Within HSE06, W_{i} in GaAs (charge +3, spin 3/2, about Td symmetry, nucleus: As with 4 Ga at 2.51 to 2.53 Å and 1 W at 2.81 Å, 2.81 Å from the atom with the most spin, mean of 6 alike) is found to have a quadrupole coupling constant e²qQ/h of ⁷⁵As of -49.0 MHz, an electric field gradient asymmetry parameter of 0.84, a spin density integrated over the atom's Voronoi cell of 0.077 electrons, a PAW-sphere s spin population of the atom of 0.001 electrons, a local p-channel spin population (PAW-sphere projection) of 0.027 electrons and a d contribution to the site's PAW-sphere spin magnetisation of 0.002 electrons.